Computed values

fluorinated wurtzite ZnO(10-10), with 11.9 F per nm², reaction Zn(NH3)* + 2 F* → Zn vacancy + ZnF2(NH3)(g) at a top Zn atom (originally bonded to 4 F and 1 O), 1.34 nm² cell
functional: ωB97M-V//r2SCAN+rVV10
remark: not checked against measurements; the surface is metastable, as it has a lower form
energy required for desorption of the etch product: 2.81 eV

fluorinated alpha-Al<sub>2</sub>O<sub>3</sub>(0001), 10.2 F/nm², reaction Al(NH3)2* + 3 F* → Al vacancy + AlF3(NH3)2(g) at a top Al atom (originally bonded to 3 F and 3 O), 1.37 nm² cell of a rebuilt version of the surface
functional: r2SCAN+rVV10
remark: not checked against measurements; a state may be metastable; the starting site has a lower form; the surface has many rebuilt forms, and lower ones may exist
energy required for desorption of the etch product: 5.21 eV

amorphous HfO<sub>2</sub> with 6.7 F/nm², reaction Hf(hfac)2* + 2 F* → Hf vacancy + HfF2(hfac)2(g) at a top Hf atom (originally bonded to 5 F and 1 O), surface area of 1.19 nm² per cell
functional: RPBE//r2SCAN+rVV10
remark: not checked against measurements; crowded by its periodic images; one patch of a glass that a learned potential made; the surface is metastable, as it has a lower form
energy required for desorption of the etch product: 0.07 eV

F-terminated β-Ga<sub>2</sub>O<sub>3</sub>(010) (11.6 F/nm²), reaction Ga(NMe3)* + 3 F* → Ga vacancy + GaF3(NMe3)(g) at a top Ga atom (originally bonded to 3 F and 2 O), surface area of 1.37 nm² per cell
functional: rev-vdW-DF2//r2SCAN+rVV10
remark: not checked against measurements; the surface is metastable, as it has a lower form
energy required for desorption of the etch product: 3.85 eV